FeAs<sub>2</sub>(101) on top of NiO(100) by r²SCAN+rVV10 with HSE06 band edges → hole barrier from FeAs<sub>2</sub> into NiO 1.68 eV, electron barrier from NiO into FeAs<sub>2</sub> -1.63 eV